At the DFT (r2SCAN) level, AlPdMg (space group Imma) shows a calculated band gap of 0.00 eV.
According to hybrid DFT (HSE06), Ru3Ti2As2 (space group R3m) has a calculated band gap of 0.89 eV.
According to hybrid DFT (HSE06), Cr9Ga3BaO19 (space group P63mc) has a calculated band gap of 3.68 eV.
According to hybrid DFT (HSE06), RhLaNaH5 (space group P4/nmm) has a calculated band gap of 0.69 eV.
According to hybrid DFT (HSE06), C8H8Cd2N16 (space group P21/c) has a calculated band gap of 2.74 eV.
At the hybrid DFT (HSE06) level, InAl2Cl8 (space group C2/m) shows a calculated band gap of 1.16 eV.
According to DFT (r2SCAN), Mg8Ag2Ga (space group Immm) has a calculated band gap of 0.00 eV.
At the hybrid DFT (HSE06) level, BiMg2Rb2Sb (space group P4mm) shows a calculated band gap of 1.39 eV.